Calculated properties

r2SCAN predicts that NiSr7 (space group #15) has an elastic constant C46 of 0.7 GPa. r2SCAN gives stannite Cu2HgGeS4 (space group I-42m) a Ge 4p PDOS per atom integrated over occupied states of 2.2, a S 3p PDOS per atom integrated over occupied states of 4.8 and a centroid of the occupied S 3p PDOS (E_VBM = 0) of -4.14 eV. r2SCAN predicts that OsNaK3O6 (space group #167) has a K 3p PDOS per atom integrated over occupied states of 6.0, a centroid of the occupied K 3p PDOS (E_VBM = 0) of -11.61 eV, an Os 5d PDOS per atom integrated over occupied states of 4.6, a centroid of the occupied Os 5d PDOS (E_VBM = 0) of -5.30 eV, an O 2p PDOS per atom integrated over occupied states of 4.9 and a centroid of the occupied O 2p PDOS (E_VBM = 0) of -1.76 eV. r2SCAN+rVV10 predicts that Sr3Ca2LaTe6 (space group C2/m) has an average volume of strontium atoms by Bader partitioning of 20.4 Å3, an average volume of calcium atoms by Bader partitioning of 15.1 Å3, an average volume of lanthanum atoms by Bader partitioning of 24.6 Å3 and an average volume of tellurium atoms by Bader partitioning of 49.9 Å3. GW (G0W0@r2SCAN) gives AlTaO4 (space group C2/m) a computed smallest valence-to-conduction band separation at the same k-point of 7.05 eV, a Z(VBM) of 0.78, a QP renormalization factor Z_CBM of 0.82, a computed Eg (with SOC) of 6.73 eV and a computed spin-orbit-corrected direct band-gap energy of 7.03 eV. r2SCAN shifted to the HSE06 gap gives NpCr2Li3S6 (space group #12) a RI at 589 nm (vibration direction 32° from a) of 2.67, a RI (λ = 589 nm, ⊥ ab plane) of 2.63 and a refractive index for 589 nm light polarised at an angle of 32° to the b-axis of 3.29. r2SCAN gives PtBa3LiO6 (space group #167) a Ba 5p PDOS per atom integrated over occupied states of 5.8, a Ba 5p-band center vs. EF (occupied states) of -11.22 eV, a Pt 5d PDOS per atom integrated over occupied states of 7.4, a Pt 5d-band center vs. EF (occupied states) of -4.30 eV, an O 2p PDOS per atom integrated over occupied states of 5.2 and an O 2p-band center vs. EF (occupied states) of -2.29 eV. r2SCAN+rVV10 predicts that C3H9Cl2PPt (space group P21/c) has a Pt 5d PDOS per atom integrated over occupied states of 8.7, a centroid of the occupied Pt 5d PDOS (E_VBM = 0) of -1.79 eV, a C 2p PDOS per atom integrated over occupied states of 3.6, a centroid of the occupied C 2p PDOS (E_VBM = 0) of -4.82 eV, a P 3p PDOS per atom integrated over occupied states of 2.7 and a H 1s PDOS per atom integrated over occupied states of 0.6. r2SCAN gives Ti9ScN9 (space group #2) an elastic constant C44 of 166 GPa, an elastic constant C55 of 171 GPa, an elastic constant C66 of 177 GPa, an elastic constant C14 of -3.2 GPa, an elastic constant C15 of -8.1 GPa and an elastic constant C16 of 13.6 GPa. r2SCAN+rVV10 gives Bi4HfYCa2 (space group #10) a real relative permittivity (n² − k²) at 633 nm of 1.4 and an imaginary relative permittivity (2nk) at 633 nm of 10. r2SCAN predicts that Zn2Au4Zr3 (space group #12) has an elastic constant C11 of 197 GPa, an elastic constant C12 of 105 GPa, an elastic constant C13 of 117 GPa, an elastic constant C22 of 264 GPa, an elastic constant C23 of 95.8 GPa and an elastic constant C33 of 177 GPa. r2SCAN gives BiHfGe2O8 (space group I-4m2) (remark: metallic, and in good metals electrons carry most of the heat) a K/μ of 2.42, a speed of longitudinal sound waves of 6.17 km s⁻¹, a transverse acoustic velocity of 3.18 km s⁻¹, a vm of 3.56 km s⁻¹, a Debye temperature θD of 459 K and a minimum lattice thermal conductivity of 1.3 W/mK. r2SCAN+U gives åkermanite-type CoBa2Ge2O7 a linear pressure coefficient of Eg of 7.8 meV/GPa, a computed V(dE_g/dV) of -0.64 eV, a computed logarithmic volume derivative of the minimum direct bandgap of -0.53 eV, a logarithmic volume derivative of the magnetic moment of 0.01 and a bulk modulus under hydrostatic loading of 82.6 GPa. r2SCAN predicts that Ba2Rh3PtSn4 (space group P-4m2) has a volume-specific absorption cross-section σ_abs/V of a small sphere in H₂O (400–700 nm) of 29 μm²/μm³ and a volume-specific absorption cross-section σ_abs/V of a small sphere in H₂O (700–1350 nm) of 6.7 μm²/μm³. r2SCAN+rVV10 shifted to the HSE06 gap gives PuSr2LiSe4 (space group #10) a RI at 589 nm (vibration direction 37° from a) of 2.37, a refractive index (589 nm, 18° from c) of 2.54 and a refractive index for 589 nm light polarised parallel to the b-axis of 2.64. r2SCAN gives NaZn(OH)3 (space group P42bc) an ab-plane effective electron mass of 0.45 mₑ and an electron effective mass along c of 0.46 mₑ.